[MACE-MPA-0 (machine-learned potential)] TaZr2TiO8 in C2/m: formation energy from the elements = -3.25 eV atom⁻¹
[PET-MAD-S 1.6 (machine-learned potential)] Cs4TiSnCl12 in P4/mmm: formation energy from the elements = -1.99 eV atom⁻¹
[MACE-MPA-0 (machine-learned potential)] AuCu3Sn4 in P2/m, biaxial ε∥ = +1%, (001) plane: E_strain = 1.086 meV atom⁻¹, half-trace of the in-plane stress tensor (compression negative) = 0.849 GPa
[DFT-PBEsol] chromic chloride, sheet: EA = 4.75 eV
[DFT-r2SCAN] SnCdSe2, sheet, uniaxial ε = +0.75% along the shortest lattice translation: reciprocal of the direction-averaged inverse hole effective mass = 0.674 mₑ, E_strain = 0.195 meV atom⁻¹, 2D uniaxial stress σ (positive in tension) = 0.212 N/m
[DFT-PBE] Cu2OSe in P-4m2: mean density of states in a window of roughly ±0.2 eV centred on EF = 0.442 states/eV per atom, average band velocity magnitude at EF = 4.627 10⁵ m/s, G_VRH = 9.79 GPa, aggregate Young's modulus Y (VRH) = 28.37 GPa, elastic stiffness constant C11 = 114.9 GPa, elastic stiffness constant C12 = 57.20 GPa
[SevenNet-0 (machine-learned potential)] NaLaZr2O6 in Pmm2, at 3 GPa: V/N = 14.3 Å³ per atom
[DFT-PBEsol] zinc telluride in P6_3/mmc (remark: doubtful: it includes the strain energy of another functional's geometry): E − EZB = 259.8 meV atom⁻¹
[DFT-PBE] BiSb5Te9, sheet, uniaxially strained by +2% along a shortest lattice vector, transverse dimensions unchanged: reciprocal of the direction-averaged inverse hole effective mass = 0.631 mₑ, E_strain = 2.280 meV atom⁻¹, 2D uniaxial stress σ (positive in tension) = 1.107 N/m
[DFT-r2SCAN] Ba2TiSiO6 in Fm-3m: calculated band gap Eg = 2.61 eV
[DFT-PBEsol] NaIn in Pm-3m: mean density of states in a window of roughly ±0.2 eV centred on EF = 0.518 states/eV per atom, average band velocity magnitude at EF = 10.54 10⁵ m/s
[DFT-PBE] TiSnPt2S8 in C2/m, biaxial ε∥ = +3.6%, (001) plane: V/N = 22.8 Å³ per atom